{"formula": "tetragonal HfGeO₄", "sg": "P4̄m2", "xc": "r2SCAN", "remark": "doubtful", "hole mass (harmonic mean over directions) [m_e]": 1.626}
{"formula": "ZnCdTe2", "sg": "R3m", "xc": "MACE-MPA-0 (machine-learned potential)", "volume [Å³ per atom]": 33.2}